[r²SCAN] rock-salt NaBr [Fm-3m], on the r2SCAN+rVV10 structure (remark: of the electrons alone, at long wavelengths): refractive index = 1.66, birefringence = 0.000; vs experimental value: refractive index = 1.64 (single crystal, at 589.3 nm)
[r²SCAN0] BaTi4O9 [Pmmn] (remark: of the electrons alone, at long wavelengths): refractive index = 2.12, birefringence = 0.0586; vs experimental value: refractive index = 2.44 (orthorhombic, at 589 nm, greatest principal value)